Computed values

Crystal  Case  Theory  Remark  Result
bare Rh(111)  ordered monolayer of the phosphonic acid C11H25O4P (R-PO(OH)2 → RPO3H* + ½ H2, R = 11-hydroxyundecyl), 4.02 molecules per nm², 1 per cell  r²SCAN+rVV10 on rev-vdW-DF2 geometries  this kind of calculation missed its lab check; such changes were mostly too negative  ΔΦ -1.56 eV
bare AlN(10-10)  ordered monolayer of the alcohol C12H26O (R-OH → RO* + H*, R = dodecyl, H* on a surface anion), 4.32 molecules per nm², 2 per cell  optB88-vdW on rev-vdW-DF2 geometries  this kind of calculation missed its lab check; such changes were mostly too negative  work function change upon coating (vacuum level shift, no band bending) -0.18 eV
bare tetragonal SrTiO3(001), SrO-ended  ordered monolayer of the sulfonic acid C4H10O3S (R-SO3H → RSO3* + H*, R = butyl, H* on a surface anion), 2.2 molecules per nm², 2 per cell  rev-vdW-DF2  this kind of calculation missed its lab check; such changes were mostly too negative  work function change upon coating (vacuum level shift, no band bending) 1.16 eV
unfunctionalized TiN(100)  ordered monolayer of the alcohol C4H10O (R-OH → RO* + ½ H2, R = butyl), 4.48 molecules per nm², 2 per cell  optB88-vdW on rev-vdW-DF2 geometries  this kind of calculation missed its lab check; such changes were mostly too negative; noisy by about 0.05 eV  ΔΦ 0.31 eV